Computed values

Zr4Ag5 (No. 139) | r2SCAN meta-GGA | ΔHf 0.01 eV per atom
C3H6IN3S2 (No. 15) | r²SCAN+rVV10 | distance between the nearest hydrogen and nitrogen atoms 1.02 angstrom | distance between the nearest carbon and hydrogen atoms 1.09 angstrom | distance between the nearest carbon and nitrogen atoms 1.32 angstrom | distance between the nearest carbon and sulfur atoms 1.75 angstrom | distance between the nearest hydrogen and iodine atoms 2.57 angstrom